When the (101) surface of VO (Pmmn) is calculated with r2SCAN meta-GGA, the surface energy is 1.40 J m⁻².
When GaAu3O4 (P-1) is calculated with AFQMC on cohesion (with the RPA's size correction), the AFQMC cohesive energy is 3.66 eV per atom and the fraction of the cohesive energy due to electron correlation is 63 %.
When Cr2GeO5 (I41/amd) is calculated with r2SCAN+U, the density ρ is 4.61 g/cm³ and the E_hull (compound itself excluded from the hull) is 38 meV atom⁻¹.
When Ni10Co13B6 (Fm-3m) is calculated with DFT (PBEsol), the total magnetic moment per atom is 0.61 Bohr magnetons per atom.
We ran r2SCAN meta-GGA on Mn2NiSi3 (P212121) and found that its volume is 11.4 Å³/atom.
We ran the learned potential PET-MAD, at its own relaxed structure and not DFT's on Sr2RhSe3F (P-3) and found that its MLIP-relaxed volume is 23.70 Å³/atom, its ML-potential energy of formation for structures optimised with the same potential is -1.879 eV per atom and its MLIP energy above competing phases (MLIP-relaxed structures) is 245 meV atom⁻¹.
When TaCuTe3 (P2/m) is calculated with r2SCAN meta-GGA, the total magnetic moment per atom is 0.00 Bohr magnetons per atom.
We ran r2SCAN+rVV10 on AlMgSb (P-3m1) and found that its formation energy per atom is -0.27 eV per atom.